DFT results

C4H4N6S4Zn (P212121) by r²SCAN+rVV10 => electric field gradient Vzz at Zn -3.02 ×10²¹ V/m², electric field gradient asymmetry η at the zinc nucleus 0.97, magnitude of e²qQ/h at the Zn site 8.90 MHz, max. NQR freq. (Zn) 2.37 MHz
V₃O₅F (Pmn2₁) by r²SCAN+U => electric field gradient Vzz at F -8.06 ×10²¹ V/m², electric field gradient asymmetry η at the fluorine nucleus 0.63